First-principles data

diffusive transport of silicon along the Σ3[1-10](111) symmetric tilt GB in copper (fcc) / DFT (r2SCAN) (remark: this method missed its lab check) / E_m of the Si–vacancy complex on Cu sites, ∥ [1-10] 0.75 eV / E_m of the Si–vacancy complex on Cu sites, ∥ [11-2] 0.75 eV